First-principles data

LaNi4Rh (space group Cmmm) was studied in r2SCAN, where its energy of formation equals -0.29 eV/atom.

Within strained cells' levels (r2SCAN, without spin-orbit coupling), defect chalcopyrite zinc indium selenide is found to have an electrons' deformation potential of 2.9 eV.

ZrCuTlTe3 (space group Cmcm) was studied in HSE06, where its calculated band gap equals 0.31 eV.

Within r2SCAN, the (10-2) facet of Zn2Na2O3 (space group P21/c) is found to have an ionization energy of 3.82 eV.

Within HSE06, MgHg4Se5 (space group I-4) is found to have a calculated band gap of 0.58 eV.

Within r2SCAN, CuAg6F12 (space group R-3) is found to have an energy of formation of -1.39 eV/atom.

delafossite cuprous ferrite (temperature: 300) was studied in Boltzmann equation in PET-OMat, on a structure that the potential relaxed and DFT didn't, where its mean width of the phonons, as a share of their frequency, at 300 K by the Boltzmann equation in a learned potential equals 4.63 %, its share of the lattice thermal conductivity that is tunnelling between modes at 300 K by the Boltzmann equation in a learned potential equals 0.95 %, its share of the heat-carrying phonons' scattering that is by four-phonon collisions at 300 K by the Boltzmann equation in a learned potential equals 18.1 % and its free path beyond which half of the heat is carried at 300 K by the Boltzmann equation in a learned potential equals 37.9 nm.

W2ZnCuO8 (space group P1) was studied in the spin-polarised Bethe-Salpeter equation (on G0W0's levels from HSE06), where its energy of the lowest d-d exciton by the Bethe-Salpeter equation equals 1.12 eV.